DFT results

PdTe2 (P-3m1) (at 1 GPa) was studied in DFT-PBEsol, where its density of states within about 0.2 eV of the Fermi level equals 0.478 states/eV per atom, its mean Fermi velocity equals 6.817 10⁵ m/s, its shear modulus (Hill average) equals 33.28 GPa, its Young's modulus (Hill average) equals 87.12 GPa, its elastic constant C11 equals 135.8 GPa and its elastic constant C12 equals 58.40 GPa.
Ga<sub>2</sub>AlP<sub>2</sub>Sb (I-4m2, no. 119) was studied in PET-OMAD-S (machine-learned potential), where its formation energy equals -0.31 eV/atom.